Calculated properties

Compound, Symmetry, Case, Method, Remark, Bulk modulus [GPa], experimental value
tetragonal Sr2Ca2PBiO, No. 107, -, SevenNet-0+D3(BJ) (machine-learned potential), -, 49, -
cubic monosilane, No. 217, -, PET-OMat-S+D3(BJ) (machine-learned potential), -, 8, "SiH4 (silane IV, monoclinic, P21/c): bulk modulus 7.3 GPa (polycrystal, 298 K, high-pressure phase, extrapolated to zero pressure from 12.6-23.5 GPa, K0' fixed at 4, high-pressure X-ray diffraction)"
Pb4SSe2Te, Imma, Imma order with 62% unlike pairs, PET-OMAD-S (machine-learned potential), -, 48, -
CuMn2InTe4, I-42m, -, SevenNet-0 (machine-learned potential), -, 43, -
tetragonal V2MnIr9, No. 123, -, DFT (PBEsol), not the ground state, 339, -
tetragonal Mo2IrCo, No. 123, -, r2SCAN meta-GGA, -, 302, -
Lu6TeO12, R-3, -, SevenNet-l3i5 (machine-learned potential), -, 158, -
orthorhombic ZrCo5, No. 65, -, MACE-MPA-0 (machine-learned potential), -, 184, -